r²SCAN run on TaWTi2 in F-43m (remark: doubtful) finished: net magnetization = 0.50 μB per atom
PBEsol run on Co2P in Fm-3m, on the lattice of Ir2P finished: net magnetization = 0.00 μB per atom
PBE run on beta-NiGa, cell parameters taken from NiAl finished: net magnetization = 0.00 μB per atom
PBE run on tetragonal Ta-Co-Ni-Al compound TaCoNiAl in No. 99, cell parameters taken from TaRuNiAl finished: net magnetization = 0.18 μB per atom
LDA run on Hf3VN4 in Pm-3m (remark: not the ground state) finished: net magnetization = 0.16 μB per atom
PBEsol run on TiF2 in Fm-3m finished: net magnetization = 0.67 μB per atom
PBE run on tetragonal Ni-Cu compound NiCu in No. 123, cell parameters taken from IrCu finished: net magnetization = 0.22 μB per atom
WC run on tetragonal Rh-Cu-Ag compound RhCuAg2 in No. 123 finished: net magnetization = 0.10 μB per atom
TPSS run on VSe in P63/mmc (remark: not the ground state) finished: net magnetization = 1.06 μB per atom
PBEsol run on ScNiSb in F-43m, on the lattice of ScPdSb finished: net magnetization = 0.00 μB per atom
WC+SOC run on NiTe in P63/mmc, on the lattice of PdTe finished: net magnetization = 0.00 μB per atom
LDA run on Ag2CuRu in P3m1, on the lattice of Ag2CuAl (remark: doubtful) finished: net magnetization = 0.00 μB per atom
SCAN run on Heusler ZrNi2Al, cell parameters taken from ZrNi2Ga finished: net magnetization = 0.00 μB per atom
r²SCAN run on NiAl in P-6m2, on the lattice of TiAl finished: net magnetization = 0.00 μB per atom
PBE run on ZrRuN in P4/nmm finished: net magnetization = 0.15 μB per atom
PBEsol run on cubic hafnium nickel germanide HfNiGe in No. 216, cell parameters taken from HfNiSn finished: net magnetization = 0.00 μB per atom
PBE run on CoTe in P63/mmc, on the lattice of RhTe finished: net magnetization = 0.57 μB per atom
PBEsol run on tetragonal Ti-Cu compound TiCu in No. 123, cell parameters taken from TiAl (remark: doubtful) finished: net magnetization = 0.15 μB per atom
r²SCAN run on cubic Ru-Al compound Ru3Al in No. 225 finished: net magnetization = 0.64 μB per atom
PBE run on rhombohedral barium lanthanum iridium oxide Ba2LaIrO6 in No. 148, cell parameters taken from Ba2LaTaO6 finished: net magnetization = 0.20 μB per atom
PBEsol run on orthorhombic RuSi3O8 in No. 71 (remark: not the ground state) finished: net magnetization = 0.14 μB per atom
LDA run on tetragonal Ag-Ir compound AgIr in No. 123 finished: net magnetization = 0.00 μB per atom
PBEsol run on cubic vanadium oxide VO in No. 221, cell parameters taken from NbO finished: net magnetization = 0.09 μB per atom
LDA run on cubic ordered IrGe0.5Si0.5 in No. 225 (remark: doubtful) finished: net magnetization = 0.00 μB per atom
PBEsol run on cubic V-Co compound V3Co in No. 223, cell parameters taken from V3Ir finished: net magnetization = 0.00 μB per atom
PBEsol run on trigonal Ag-Ni compound AgNi in No. 164 (remark: doubtful) finished: net magnetization = 0.27 μB per atom
PBEsol run on Ti2AgAl in I4/mmm, on the lattice of Ti2CuAl finished: net magnetization = 0.00 μB per atom
PW91 run on hexagonal vanadium carbide VC2 in No. 191, cell parameters taken from VB2 finished: net magnetization = 0.00 μB per atom
LDA run on LiNi2Ge in Fm-3m, on the lattice of LiNi2Sn finished: net magnetization = 0.00 μB per atom
PBEsol run on orthorhombic cobalt telluride CoTe2 in No. 58 finished: net magnetization = 0.10 μB per atom
r²SCAN run on cubic Mo-Al compound MoAl3 in No. 221 finished: net magnetization = 0.32 μB per atom
r²SCAN run on trigonal Ti-Ni compound Ti3Ni2 in No. 164 finished: net magnetization = 0.52 μB per atom